First-principles data

The etch step (*Si)3SiF + HF(g) + H2O(g) → (*Si)2SiF2 + *SiH + H2O(g) (HF breaking the Si-Si back bond, with H2O as the proton's relay) on Si(111) with one H on each top Si atom (1.15 nm^2 surface supercell) was studied in r2SCAN+rVV10 (remark: other bonds change too), where its length of the new Si-F bond in the product equals 1.61 Å and its length of the new Si-H bond in the product equals 1.50 Å.
The etch step (*O)3Si(OH) + HF(g) → (*O)3SiF + H2O(g) (HF replacing OH, with a neighbouring group of the surface as the proton's relay) on α-quartz SiO2(10-10) with 7.6 vicinal silanols per nm² (supercell cross-section 1.31 nm²) was studied in r2SCAN+rVV10, where its length of the new Si-F bond in the product equals 1.59 Å and its length of the new O-H bond in the product equals 0.96 Å.